Simulation summary

r²SCAN run on Sc2GeSe(10-17) slab in #166 finished: surface energy = 0.92 J/m2
HSE06 run on SrTa2O6 in P-31m finished: energy of formation = -3.11 eV/atom
r²SCAN run on WIr2 in Cmcm finished: density = 21.52 g/cm³, energy above competing phases = 61 meV/atom, cohesive energy = 7.70 eV/atom, states at Fermi level = 0.54 per eV per atom
HSE06 run on Ba2Cu2SO4Se2 in #5 finished: theoretical least direct gap = 2.55 eV, theoretical band gap with spin-orbit coupling = 2.49 eV
r²SCAN+rVV10 run on InAlP2 in Pmc21 finished: net moment = 0.00 μB/atom
r²SCAN run on Co3IrPd4 in R-3m finished: density = 12.22 g/cm³, energy above competing phases = 38 meV/atom, cohesive energy = 4.69 eV/atom, states at Fermi level = 0.73 per eV per atom
HSE06 run on Ta3IrIn3Bi8SbO28 in #1 finished: volume = 14.2 Å³/atom
r²SCAN run on HfGeSi in Cmcm, (021) surface (remark: on (021), next to Hf and Si) finished: barrier to splitting gaseous H2 in r2SCAN = 0.36 eV, transition-state energy for splitting H2 in r2SCAN = 0.36 eV
HSE06 run on La2Sr29O32 in #139 finished: theoretical band gap = 4.57 eV
r²SCAN run on Ruddlesden–Popper Ti2Sr3O7(001) slab finished: ionization energy = 4.03 eV
r²SCAN+rVV10 run on gallium(II) sulfide in #84 finished: energy of formation = -0.73 eV/atom; vs lab value: GaS (P63/mmc): formation enthalpy -209.3 kJ/mol (298 K)
r²SCAN run on WOs2Ir in P2/m finished: energy of formation = -0.13 eV/atom
r²SCAN+rVV10 run on Rb4NaY2TaO8 in Cmce finished: bulk modulus = 86 GPa
r²SCAN run on AlNb2Sc2C2Cl in #187 finished: share of the equilibrium shape on {0001} = 64 %
HSE06 run on CuTiVS4 in Pmma finished: theoretical band gap = 0.27 eV
r²SCAN run on Zn7Si3O12Te in P-43n finished: energy of formation = -2.11 eV/atom